Simulation summary

Neutral C in an interstitial position (C<sub>i</sub>) in tetragonal HfTi<sub>2</sub>Si<sub>2</sub> [P4/mbm] (30-atom host supercell, chemical potentials taken from the elemental phases) was studied in GGA-PBEsol, where its formation energy E<sub>f</sub> equals 0.12 eV.

Within GGA-PBEsol, a neutral S vacancy defect (Vac<sub>S</sub>) (next to 3 Al and 1 Ga) in a sheet of GaAlS<sub>3</sub> (20-atom host supercell, chemical potentials taken from the elemental phases) is found to have a formation energy E<sub>f</sub> of 2.61 eV.

Within SevenNet-0 (machine-learned potential), a neutral Rb vacancy defect (Vac<sub>Rb</sub>) (site 2 of 2) in orthorhombic Rb<sub>2</sub>Li<sub>4</sub>SbBi [Pmm2] (32-atom host supercell, chemical potentials taken from the elemental phases) is found to have a formation energy E<sub>f</sub> of 1.04 eV.

Within rev-vdW-DF2, a neutral Sb antisite on the Pd site (Sb<sub>Pd</sub>) (site 2 of 3) in orthorhombic Sr<sub>3</sub>Pd<sub>4</sub>Sb<sub>4</sub> [Pmmm] (33-atom host supercell, chemical potentials taken from the elemental phases) (remark: doubtful: it includes the strain energy of another functional's geometry) is found to have a formation energy E<sub>f</sub> of 1.47 eV.

A neutral Ge vacancy defect (Vac<sub>Ge</sub>) (site 2 of 5) in triclinic ordered Ge<sub>2.5</sub>Si<sub>2.5</sub>C [P1] (48-atom host supercell, chemical potentials taken from the elemental phases) was studied in GGA-PBEsol, where its formation energy E<sub>f</sub> equals 0.51 eV.

Within r²SCAN+D4, a neutral N vacancy in BaLaNO [Pmc21] (32-atom cell, from the pure elements) (remark: doubtful: it includes the strain energy of another functional's geometry) is found to have a formation energy E<sub>f</sub> of 2.86 eV.

Neutral H in an interstitial position (H<sub>i</sub>) in orthorhombic Pd<sub>2</sub>S<sub>3</sub> [Pmmn] (in the palladium-rich limit, using a cell of 30 atoms) was studied in r²SCAN+rVV10+SOC (remark: doubtful: it includes the strain energy of another functional's geometry), where its formation energy E<sub>f</sub> equals 0.90 eV.

A neutral Ta vacancy defect (Vac<sub>Ta</sub>) (next to 3 Hf, 4 Si and 8 Ta) in orthorhombic HfTa<sub>3</sub>Si<sub>2</sub> [Fmm2] (36-atom host supercell, chemical potentials taken from the elemental phases) was studied in r²SCAN+SOC (remark: doubtful: it includes the strain energy of another functional's geometry), where its formation energy E<sub>f</sub> equals 2.79 eV.

Within N12, a neutral Hf vacancy defect (Vac<sub>Hf</sub>) in orthorhombic Hf<sub>2</sub>Zr<sub>2</sub>Al<sub>3</sub> [Cmmm] (28-atom host supercell, chemical potentials taken from the elemental phases) (remark: doubtful: it includes the strain energy of another functional's geometry) is found to have a formation energy E<sub>f</sub> of 2.60 eV.

Within GGA-PBEsol, a neutral Ga vacancy defect (Vac<sub>Ga</sub>) in hexagonal HfCo<sub>2</sub>Ga [P6<sub>3</sub>/mmc] (32-atom host supercell, chemical potentials taken from the elemental phases) is found to have a formation energy E<sub>f</sub> of 3.32 eV.

Within BLYP, neutral O in an interstitial position (O<sub>i</sub>) in monoclinic SrAg<sub>4</sub>Ge<sub>2</sub> [P2/m] (28-atom host supercell, chemical potentials taken from the elemental phases) (remark: doubtful: it includes the strain energy of another functional's geometry) is found to have a formation energy E<sub>f</sub> of -1.17 eV.

A neutral Y vacancy in LaYO3 [P-6m2] (45-atom cell, from the pure elements) was studied in PET-OMat-S (machine-learned potential), where its formation energy E<sub>f</sub> equals 11.08 eV.